Calculated properties

Si7Ge4Sn3 (space group Cm), +3.6% biaxial strain in the (010) plane | LDA | calculated band gap 0.0 eV